Within optB88-vdW, Ru4AlSi3 (space group Im-3m) (remark: doubtful: it includes the strain energy of another functional's geometry) is found to have an energy of mixing ΔE_mix (reference states: RuAl and RuSi, both in space group Pm-3m) of -39.16 meV atom⁻¹.

ordered Hf0.25Zr0.25Ti0.5N (space group No. 123) was studied in PET-OMat-S (machine-learned potential), where its lowest Γ-point phonon frequency excluding acoustic modes (imaginary reported as negative) equals 111.9 1/cm.

ScInN2 (space group R-3m) was studied in PET-OMat-S (machine-learned potential) (remark: without LO-TO splitting), where its highest-frequency Γ mode without LO–TO splitting equals 545 1/cm.

Within PBEsol, Al3BN2P2 (space group No. 115) (+0.8% uniaxial strain along [001]) is found to have a vt (polycrystal) of 5.638 km s⁻¹ and a Debye temperature from elastic wave velocities of 794.4 K.